Simulation summary

Al3BaH3Sn3Sr2 (R3) | MS0 (remark: doubtful: it includes the strain energy of another functional's geometry) | formation energy -0.57 eV per atom
β-Ag2CdI4 (I-42m), +2.4% biaxial strain in (100), no Poisson relaxation | DFT-HSE06 | calculated smallest direct gap 2.951 eV | energy relative to the unstrained cell 3.188 meV/atom | mean in-plane stress, positive in tension 0.512 GPa
ZnHfN2 (I-42d) | DFT-PBEsol | calculated smallest direct gap 2.599 eV
TaW2MoP4 (Pmm2) | SCAN | density of states within about 0.2 eV of the Fermi level 0.414 states/eV per atom
Br2Cl4Rb2Ti (I4/m), at the lattice parameters of Rb2ZrCl4Br2 | PET-OMat-S+D3(BJ) (machine-learned potential) | lowest optical phonon at the zone centre (negative if imaginary) 19.97 cm⁻¹
wurtzite BeO (P63mc), -2% biaxial strain in the (10-10) plane | DFT-PBEsol | static dielectric constant 6.8 [measured: unstrained BeO (hexagonal, P63mc): static permittivity = 6.4]
Ni2Sc3Zn (P4/mmm), biaxially strained by -2.4% in the (100) plane | DFT-PBEsol | lattice constant c 9.334 Å | density 5.578 g/cm³ | mean distance to the nearest neighbour 2.715 Å | shortest distance from Zn to its first shell of neighbours 2.811 Å | longest distance from Zn to its first shell of neighbours 3.263 Å | strain normal to the (100) plane 2.587 %
AlGa2Sb3 (I-4m2) | PET-OMat-S (machine-learned potential) | mean lattice thermal conductivity at 300 K 27.68 W/(m K) | lattice thermal conductivity across the c axis at 300 K 29.58 W/(m K) | mean lattice thermal conductivity at 300 K with a single isotope of each element 28.12 W/(m K)
double perovskite Ba2O6SbY | DFT-HSE06 | calculated band gap 5.75 eV
CaCdRuZn3 (R3m) | r2SCAN+D3(BJ) | density of states within about 0.4 eV of the Fermi level 0.347 states/eV per atom
Al2C3N6 (R-3c) | DFT-HSE06 | lowest optical phonon at the zone centre (negative if imaginary) 90.59 cm⁻¹
F6KSb (R-3) | SevenNet-0 (machine-learned potential) | shear modulus (Hill average) 3.52 GPa | Young's modulus (Hill average) 9.67 GPa | elastic constant C11 20.21 GPa | elastic constant C12 11.84 GPa | elastic constant C13 7.33 GPa | elastic constant C33 22.12 GPa
Al2AuCuS4 (I-4) | DFT-PBEsol | hole mass (harmonic mean over directions) 0.702 m_e | shear modulus (Hill average) 22.85 GPa | Young's modulus (Hill average) 63.11 GPa | highest zone-centre vibration of the computed cell 449.8 cm⁻¹ | Poisson's ratio (Hill average) 0.381 | longitudinal speed of sound in a polycrystal 4.976 km/s
CoO6PbRu (P312), under an applied pressure of 2 GPa | MACE-MPA-0 (machine-learned potential) | volume 12.3 Å³ per atom
Ag2GaAlO4 (P-3m1) | r2SCAN+rVV10 | calculated band gap 1.46 eV
ZrPdGa (P-6m2), on the lattice of NbPdGa | DFT-r2SCAN | resistivity at 300 K 25.4 μΩ cm